Calculated properties

| Formula | System | Method | Remark | Result |
|---|---|---|---|---|
| reaction Ru(acac)3* → Ru(CH3C(O)CHC(CH2)O)(acac)2* + H* on Ru(0001) precovered with 1.3 acac per nm² | 1.59 nm² cell, acac: acetylacetonate | RPBE//rev-vdW-DF2 | the reactant is unbound in this method, so this means little | transition-state energy relative to the adsorbed reactant 0.11 eV |
| dissociation of adsorbed RuCl2(CO)2 into adsorbed RuCl(CO)2 and adsorbed Cl on the Ru/Si-terminated (110) surface of CsCl-type RuSi | - | r2SCAN+rVV10//rev-vdW-DF2 | the same calculation in rev-vdW-DF2 missed its lab check; the saddle has no imaginary mode on a rigid slab | transition-state energy relative to the adsorbed reactant 0.78 eV |
| the reaction MoO(NH)Cl2* → Mo(NH)Cl2* + O* on Mo/N-terminated β-Mo2N(001) | - | optB88-vdW//rev-vdW-DF2 | the same calculation in rev-vdW-DF2 missed its lab check; the program warned about an electronic state | transition-state energy relative to the adsorbed reactant 1.71 eV |
| the reaction CH3NCNCH3* → CH3NCNCH2* + H* on Si-terminated CoSi2(111) | - | r2SCAN+rVV10//rev-vdW-DF2 | the same calculation in rev-vdW-DF2 missed its lab check | transition-state energy relative to the adsorbed reactant 1.66 eV; E_TS − E(gas-phase reactant) -1.16 eV |
| dissociation step *Hf(HBr)NBr → *HfNBr + *HBr on the (100) facet of HfN terminated by both Hf and N | - | r2SCAN+rVV10//rev-vdW-DF2 | the same calculation in rev-vdW-DF2 missed its lab check; the program warned about an electronic state; freeing the products takes more than this barrier; a reactant or product has no intact minimum; further bonds break past the saddle | transition-state energy relative to the adsorbed reactant 0.18 eV |
| Ta(HF)(NH)F2* → Ta(NH)F2* + HF* on TaN(10-11) (ε phase, N-term.) | - | RPBE//rev-vdW-DF2 | freeing the products takes more than this barrier; a reactant or product has no intact minimum | transition-state energy relative to the adsorbed reactant 0.23 eV |
| elementary step WBr4* + * → WBr3* + Br* on tetragonal WSi2(112) with Si termination | - | RPBE//rev-vdW-DF2 | the surface itself rearranges; the saddle has no imaginary mode on a rigid slab; the saddle is mainly another motion than the bond's breaking; further bonds break past the saddle | transition-state energy relative to the adsorbed reactant 0.05 eV |
| hydrogen loss from adsorbed CH2 (CH2* → CH* + H*) on the Mo/Si-terminated (110) slab of tetragonal MoSi2 | - | optB88-vdW//rev-vdW-DF2 | the same calculation in rev-vdW-DF2 missed its lab check | transition-state energy relative to the adsorbed reactant 0.18 eV |
| reaction Ti(NH3)(Cp)* → Ti(NH2)(Cp)* + H* on N/Ti-terminated TiN(100) | - | r2SCAN+rVV10//rev-vdW-DF2 | the same calculation in rev-vdW-DF2 missed its lab check | transition-state energy relative to the adsorbed reactant 0.36 eV |
| decomposition of adsorbed SiClN(C(CH3)(NCH3))(CH3) to adsorbed Me-amd and SiCl on Si-terminated MnP-type RhSi(011) (lattice parameters b < a < c) | Me-amd: N,N'-dimethylacetamidinate | r2SCAN+rVV10//rev-vdW-DF2 | the same calculation in rev-vdW-DF2 missed its lab check | transition-state energy relative to the adsorbed reactant 0.80 eV |
| bond scission of adsorbed CH2NH2 that gives CH2NH* and H* on molybdenum (111) | - | rev-vdW-DF2 | this method missed its lab check | transition-state energy relative to the adsorbed reactant 0.87 eV |
| splitting of CCHCHCO* into co-products CHCHC* and CO* on the (111) face of nickel | - | r2SCAN+rVV10//rev-vdW-DF2 | the same calculation in rev-vdW-DF2 missed its lab check | transition-state energy relative to the adsorbed reactant 0.46 eV |